amorphous In-Ga-Zn-O (In:Ga:Zn = 2:1:1), In atom (neighbours O at 2.08, 2.11, 2.12, 2.13 and 2.17 Å; nearest metal Zn at 2.96 Å; 2.32 Å from the defect) at an O vacancy (charge +2; the missing O was bonded to 2 In and 1 Ga; nearest metals In at 2.0 Å, In at 2.3 Å, Ga at 2.5 Å, In at 3.1 Å and In at 3.4 Å) / LAK on r2SCAN geometries (remark: such values missed their lab check, which had only other elements; a learned potential made the glass; includes a lasting rearrangement of the glass) / QCC C_Q for In-115: 254 MHz / asymmetry parameter of the nuclear quadrupole interaction: 0.62
amorphous In-Ga oxide (In:Ga = 1:1), In atom (bonded to 5 O at 2.11 to 2.18 Å), defect-free, quenched sample 5 / r²SCAN (remark: such values missed their lab check, which had only other elements; a learned potential made the glass) / QCC C_Q for In-115: 205 MHz / asymmetry parameter of the nuclear quadrupole interaction: 0.29
amorphous ternary oxide containing indium and zinc in a mole ratio of 5 to 1, In atom (with a share of the trapped electrons; neighbours O at 2.05, 2.06 and 2.19 Å; nearest metal In at 2.82 Å; 2.88 Å from the defect) at an O vacancy holding one H (charge -1; as H on metal; the missing O was bonded to 3 In; nearest metals In at 1.7 Å, In at 2.0 Å, In at 2.3 Å, In at 2.9 Å and Zn at 3.4 Å) / r²SCAN (remark: such values missed their lab check, which had only other elements; a learned potential made the glass; the structure isn't a minimum in HSE06; it may ionize in a larger cell; metals trap two of the electrons, and in HSE06 such forms are almost never as stable as charge +1; the sign means little, as η is near 1) / QCC C_Q for In-115: 297 MHz / asymmetry parameter of the nuclear quadrupole interaction: 0.93
amorphous ternary oxide containing indium and gallium in a mole ratio of 1 to 2, In atom (with a share of the trapped electrons; neighbours O at 2.08, 2.30, 2.33, 2.39 and 2.41 Å; nearest metal In at 2.92 Å; 2.48 Å from the defect) at interstitial H (charge -1; as a hydroxyl; nearest metals In at 2.5 Å, In at 2.5 Å, In at 2.5 Å, Ga at 2.9 Å and Ga at 3.1 Å) / r²SCAN (remark: such values missed their lab check, which had only other elements; a learned potential made the glass; metals trap two of the electrons, and in HSE06 such forms are almost never as stable as charge +1; includes a lasting rearrangement of the glass) / QCC C_Q for In-115: -431 MHz / asymmetry parameter of the nuclear quadrupole interaction: 0.31
amorphous ternary oxide containing indium and gallium in a mole ratio of 3 to 1, In atom (bonded to 5 O; to 6 O without the defect; 2.47 Å from the defect) at an O vacancy holding one H (charge +1; as H on metal; the missing O was bonded to 3 In and 1 Ga; nearest metals In at 2.1 Å, Ga at 2.2 Å, In at 2.2 Å, In at 2.5 Å and In at 3.4 Å) / HSE06 on r2SCAN geometries (remark: such values missed their lab check, which had only other elements; a learned potential made the glass) / QCC C_Q for In-115: -258 MHz
amorphous ternary oxide containing indium and zinc in a mole ratio of 2 to 1, In atom (bonded to 5 O; 2.67 Å from the defect) at an O vacancy (charge 0; the missing O was bonded to 3 In and 1 Zn; nearest metals In at 1.7 Å, In at 2.2 Å, Zn at 2.3 Å, In at 2.7 Å and Zn at 3.4 Å) / r²SCAN (remark: such values missed their lab check, which had only other elements; a learned potential made the glass; it may ionize in a larger cell) / QCC C_Q for In-115: 213 MHz / asymmetry parameter of the nuclear quadrupole interaction: 0.60
amorphous In-Ga-Zn-O (In:Ga:Zn = 1:4:1), In atom (bonded to 4 O; 3.16 Å from the defect) at interstitial H (charge +1; as a hydroxyl; nearest metals Ga at 2.4 Å, Ga at 2.4 Å, Ga at 2.8 Å, Zn at 3.0 Å and Ga at 3.1 Å) / HSE06 on r2SCAN geometries (remark: such values missed their lab check, which had only other elements; a learned potential made the glass) / QCC C_Q for In-115: 245 MHz
amorphous In-Ga-Zn oxide (In:Ga:Zn = 5:1:3), In atom (bonded to 6 O; 3.86 Å from the defect) at an O vacancy with one H 2.5 Å away (charge -1; as H on metal; the missing O was bonded to 2 In, 1 Ga and 1 Zn; the metals nearest to the vacant site are In at 1.8 Å, In at 1.9 Å, In at 2.7 Å, In at 3.3 Å and Ga at 3.6 Å) / HSE06 on r2SCAN geometries (remark: such values missed their lab check, which had only other elements; a learned potential made the glass; it may ionize in a larger cell; metals trap two of the electrons, and in HSE06 such forms are almost never as stable as charge +1) / QCC C_Q for In-115: 233 MHz
amorphous In-Ga-Zn-O (In:Ga:Zn = 4:1:1), In atom (bonded to 5 O; 2.45 Å from the defect) at an O vacancy (charge 0; the missing O was bonded to 4 In; nearest metals In at 1.8 Å, In at 2.0 Å, In at 2.4 Å, In at 2.7 Å and In at 3.6 Å) / HSE06 on r2SCAN geometries (remark: such values missed their lab check, which had only other elements; a learned potential made the glass; it may ionize in a larger cell; the sign means little, as η is near 1) / QCC C_Q for In-115: -259 MHz
amorphous ternary oxide containing indium and gallium in a mole ratio of 2 to 1, In atom (bonded to 6 O; 2.91 Å from the defect) at interstitial H (charge +1; as a hydroxyl; nearest metals Ga at 2.4 Å, In at 2.6 Å, Ga at 2.9 Å, In at 2.9 Å and In at 3.1 Å) / HSE06 on r2SCAN geometries (remark: such values missed their lab check, which had only other elements; a learned potential made the glass) / QCC C_Q for In-115: 258 MHz
amorphous In-Ga-Zn oxide (In:Ga:Zn = 3:1:1), In atom (bonded to 6 O at 2.11 to 2.47 Å), defect-free, quenched sample 6 / HSE06 on r2SCAN geometries (remark: such values missed their lab check, which had only other elements; a learned potential made the glass; the sign means little, as η is near 1) / QCC C_Q for In-115: 181 MHz
amorphous ternary oxide containing indium and zinc in a mole ratio of 1 to 3, In atom (bonded to 4 O; 3.71 Å from the defect) at interstitial H (charge -1; as H on metal; nearest metals Zn at 1.6 Å, Zn at 1.7 Å, Zn at 2.8 Å, Zn at 3.1 Å and Zn at 3.2 Å) / r²SCAN (remark: such values missed their lab check, which had only other elements; a learned potential made the glass; usually not the lowest form at this charge; includes a lasting rearrangement of the glass) / QCC C_Q for In-115: 230 MHz / asymmetry parameter of the nuclear quadrupole interaction: 0.77
amorphous In-Ga-Zn oxide (In:Ga:Zn = 10:1:1), In atom (neighbours O at 2.10, 2.14, 2.14 and 2.21 Å; H at 1.80 Å; nearest metal In at 3.32 Å; 1.8 Å from the defect) at an O vacancy with one H 3.1 Å away (charge -1; as H on metal; the missing O was bonded to 4 In; the metals nearest to the vacant site are In at 1.7 Å, In at 1.9 Å, In at 2.2 Å, In at 3.1 Å and In at 3.7 Å) / LAK on r2SCAN geometries (remark: such values missed their lab check, which had only other elements; a learned potential made the glass; it may ionize in a larger cell; metals trap two of the electrons, and in HSE06 such forms are almost never as stable as charge +1) / QCC C_Q for In-115: -156 MHz / asymmetry parameter of the nuclear quadrupole interaction: 0.75
amorphous In-Ga-Zn-O (In:Ga:Zn = 5:1:6), In atom (bonded to 6 O at 2.12 to 2.30 Å), sample 5, generated by quenching, no defect introduced / HSE06 on r2SCAN geometries (remark: such values missed their lab check, which had only other elements; a learned potential made the glass) / QCC C_Q for In-115: 132 MHz
amorphous In-Ga-Zn-O (In:Ga:Zn = 1:2:1), In atom (bonded to 5 O; 3.56 Å from the defect) at interstitial H (charge -1; as H on metal; nearest metals Zn at 1.6 Å, Ga at 1.9 Å, Ga at 3.0 Å, Ga at 3.1 Å and Ga at 3.2 Å) / HSE06 on r2SCAN geometries (remark: such values missed their lab check, which had only other elements; a learned potential made the glass; usually not the lowest form at this charge) / QCC C_Q for In-115: 193 MHz
amorphous ternary oxide containing indium and zinc in a mole ratio of 1 to 2, In atom (bonded to 5 O at 2.02 to 2.26 Å), sample 5, generated by quenching, no defect introduced / HSE06 on r2SCAN geometries (remark: such values missed their lab check, which had only other elements; a learned potential made the glass; the sign means little, as η is near 1) / QCC C_Q for In-115: 265 MHz
In$_2$O$_3$ in the amorphous state, In atom (bonded to 5 O; to 6 O without the defect; 2.62 Å from the defect) at an O vacancy holding one H (charge +1; as H on metal; the missing O was bonded to 4 In; nearest metals In at 2.0 Å, In at 2.4 Å, In at 2.5 Å, In at 2.6 Å and In at 3.4 Å) / LAK on r2SCAN geometries (remark: such values missed their lab check, which had only other elements; a learned potential made the glass) / QCC C_Q for In-115: 163 MHz
amorphous In-Ga-Zn-O (In:Ga:Zn = 2:3:1), In atom (bonded to 5 O; 3.14 Å from the defect) at an O vacancy holding two H (charge 0; as two H on metals; the missing O was bonded to 2 In and 1 Ga; nearest metals Ga at 1.8 Å, In at 2.1 Å, In at 2.5 Å, Ga at 3.0 Å and Zn at 3.0 Å) / LAK on r2SCAN geometries (remark: such values missed their lab check, which had only other elements; a learned potential made the glass) / QCC C_Q for In-115: -224 MHz
amorphous ternary oxide containing indium and zinc in a mole ratio of 1 to 1, In atom (bonded to 6 O at 2.14 to 2.45 Å), sample 7, generated by quenching, no defect introduced / r²SCAN (remark: such values missed their lab check, which had only other elements; a learned potential made the glass) / QCC C_Q for In-115: 152 MHz / asymmetry parameter of the nuclear quadrupole interaction: 0.67
amorphous In-Ga-Zn-O (In:Ga:Zn = 2:1:2), In atom (bonded to 5 O; to 6 O without the defect; 2.62 Å from the defect) at an O vacancy (charge 0; the missing O was bonded to 3 In and 1 Zn; nearest metals In at 1.7 Å, Zn at 1.8 Å, In at 2.1 Å, In at 2.6 Å and Zn at 3.5 Å) / LAK on r2SCAN geometries (remark: such values missed their lab check, which had only other elements; a learned potential made the glass) / QCC C_Q for In-115: 172 MHz
amorphous In-Ga-Zn oxide (In:Ga:Zn = 3:2:1), In atom (bonded to 6 O; 3.94 Å from the defect) at interstitial H (charge +1; as a hydroxyl; nearest metals Zn at 2.4 Å, In at 2.5 Å, Zn at 2.5 Å, Ga at 2.6 Å and Zn at 2.7 Å) / LAK on r2SCAN geometries (remark: such values missed their lab check, which had only other elements; a learned potential made the glass) / QCC C_Q for In-115: 246 MHz
amorphous In-Ga-Zn oxide (In:Ga:Zn = 2:1:3), In atom (bonded to 6 O; 3.94 Å from the defect) at interstitial H (charge -1; as a hydroxyl; nearest metals Zn at 2.5 Å, Zn at 2.6 Å, Zn at 2.6 Å, Ga at 2.7 Å and In at 2.7 Å) / HSE06 on r2SCAN geometries (remark: such values missed their lab check, which had only other elements; a learned potential made the glass; it may ionize in a larger cell; metals trap two of the electrons, and in HSE06 such forms are almost never as stable as charge +1) / QCC C_Q for In-115: -228 MHz
amorphous ternary oxide containing indium and gallium in a mole ratio of 1 to 5, In atom (bonded to 6 O; 3.90 Å from the defect) at an O vacancy (charge 0; the missing O was bonded to 3 Ga; nearest metals Ga at 1.9 Å, Ga at 2.2 Å, Ga at 2.4 Å, Ga at 2.6 Å and Ga at 3.9 Å) / HSE06 on r2SCAN geometries (remark: such values missed their lab check, which had only other elements; a learned potential made the glass; the sign means little, as η is near 1) / QCC C_Q for In-115: 157 MHz